First-principles data

* NbNiAuZn in P4mm: DFT (r2SCAN) worst-axis ρ0λ 13.2 ×10⁻¹⁶ Ω m²
* Co₃Ga₄ in R3̄m: DFT (r2SCAN) worst-axis ρ0λ 22.3 ×10⁻¹⁶ Ω m²